First-principles data

| formula | space group | system | theory | remark | result | measured |
|---|---|---|---|---|---|---|
| a-Zr56Cu37Al7 | - | - | r2SCAN | a learned potential made the glass | Young's modulus (Y) 68.404 GPa | - |
| tetragonal SrIrAl5 | P4/mmm | - | r2SCAN | - | magnitude of the Ir quadrupole coupling constant 44.0 MHz; highest zero-field quadrupole resonance frequency of the Ir nuclei 22.0 MHz | - |
| orthorhombic Sr2Pd3Au4 | Fmmm | - | r2SCAN | - | magnitude of the Au quadrupole coupling constant 263 MHz; highest zero-field quadrupole resonance frequency of the Au nuclei 132 MHz | - |
| CoF3 | P3121 | - | r2SCAN+U | - | Bader partial charge averaged over Co sites 2.05 e; Bader partial charge averaged over F sites -0.68 e | - |
| tetragonal CeIrSi3 | I4mm | - | r2SCAN | - | electric field gradient (EFG) Vzz at iridium nuclei -10.3 ×10²¹ V/m²; asymmetry parameter η of the Ir EFG tensor 0.02; magnitude of the Ir quadrupole coupling constant 203 MHz; highest zero-field quadrupole resonance frequency of the Ir nuclei 101 MHz | - |
| FeNi5Cu2 | I4/mmm | - | r2SCAN + spin-orbit coupling | - | orbital moment μL of Fe for spins parallel to the c axis 0.048 μB; orbital moment per Fe atom (M ∥ a) 0.052 μB | - |
| rhombohedral AgTeSe | R3m | - | r2SCAN+rVV10 | - | visible light transmittance of a 10 nm film 60 % | - |
| rhombohedral BaMg3(CO3)4 | R32 | point defect Vac_{Ba} | HSE06 | further charges may be stable | acceptor ionization energy (0/-1) 0.89 eV; (0/-1) charge transition level below the CBM 5.93 eV | - |
| C2/c Bi2Se3O10(110) on I4/mmm Bi2O2Se(103) | - | - | r2SCAN+rVV10 with HSE06 band edges | this method missed its lab check | conduction-band edge of Bi2Se3O10 above that of Bi2O2Se 1.89 eV | - |
| tetragonal In2TeS2 | I41md | - | r2SCAN+rVV10 | - | 1D u_rms(In) at 0 K 0.045 Å; 1D u_rms(Te) at 0 K 0.051 Å; 1D u_rms(S) at 0 K 0.055 Å | - |
| La7AuBr12 | P-1 | 197Au Mössbauer spectrum | r2SCAN+rVV10 | - | Mössbauer quadrupole splitting of gold 2.59 mm/s; electric field gradient (EFG) Vzz at gold nuclei 24.4 ×10²¹ V/m²; asymmetry parameter η of the Au EFG tensor 0.11 | - |
| trigonal Te(10-10)/cubic BN(100) | - | - | r2SCAN+rVV10 | - | minimum interfacial distance 2.29 Å | - |
| EuAg5 | P6/mmm | - | r2SCAN+U | - | magnetic ordering (Curie) temperature 37 K; T_ord (mean field) 40 K; paramagnetic Curie temperature θp 40 K; magnon band width 3.5 meV | - |
| rhombohedral ZnInGaO4 (indium gallium zinc oxide) | R3m | point defect Ta_{Zn}, at the defect's most favorable μ limit | r2SCAN with HSE06 band edges | further charges may be stable | formation energy with the Fermi level at midgap -2.44 eV | - |
| La2CoIr4P3 | P-4m2 | - | r2SCAN + spin-orbit coupling | - | MAE/V 0.31 MJ/m³; magnetic anisotropy energy (MAE) 0.33 meV per magnetic atom | - |
| L12 Mn3Rh | Pm-3m | - | r2SCAN + spin-orbit coupling | - | orbital moment μL of Mn for spins parallel to the c axis 0.013 μB; orbital moment per Mn atom (M ∥ a) 0.013 μB; orbital moment per Rh atom (M ∥ a) 0.010 μB | - |
| glassy Zr33.33O66.67 | - | point defect Ni_{i}, averaged over sites, Fermi level at top of valence band, nickel in equilibrium with its fcc metal | r2SCAN | the same calculation in HSE06 failed its lab check; a learned potential made the glass | formation energy in charge state +4 -3.70 eV | - |
| tetragonal Zr5Cr | P4/mmm | - | r2SCAN + spin-orbit coupling | - | magnetic anisotropy energy (MAE) 0.18 meV per magnetic atom | - |
| monoclinic Ca8Bi3Sb3 | C2 | - | r2SCAN+rVV10 | - | rms displacement of Sb along the a axis at 298 K 0.107 Å; u_rms(Sb) along b at 298 K 0.108 Å; root-mean-square displacement of antimony along the c axis at 298 K 0.105 Å | - |
| rhombohedral Sr2Pt2Zn15 | R-3m | - | r2SCAN | - | electric field gradient (EFG) Vzz at platinum nuclei 2.93 ×10²¹ V/m²; asymmetry parameter η of the Pt EFG tensor 0.00 | - |
| orthorhombic Sr2SnS3F2 | Pnma | negative charge carriers (e⁻) | HSE06 + spin-orbit coupling | - | S (600 K, doping 1e+18 cm⁻³) -558 μV/K; S (600 K, doping 1e+19 cm⁻³) -362 μV/K; S (600 K, doping 1e+20 cm⁻³) -181 μV/K; S (600 K, doping 1e+21 cm⁻³) -55 μV/K | - |
| Co4Ni15Ge | P4/mmm | - | r2SCAN | - | average Bader volume of Co 10.4 Å3; average Bader volume of Ni 10.7 Å3; average Bader volume of Ge 12.4 Å3 | - |
| monoclinic Na2Ti6O13 (sodium hexatitanate) | C2/m | structure from r2SCAN relaxation | G0W0@PBE | - | calculated smallest direct band-gap energy Eg,dir 4.71 eV | band gap 3.5 eV (powder) |
| tetragonal MgSiAs2(001) covered by tetragonal AlInAs2(001) [zincblende (100)], lattice match 2 | - | - | r2SCAN+rVV10 | not checked against measurements | valence-band edge of AlInAs2 above that of MgSiAs2 0.14 eV; conduction-band edge of AlInAs2 above that of MgSiAs2 -0.17 eV | - |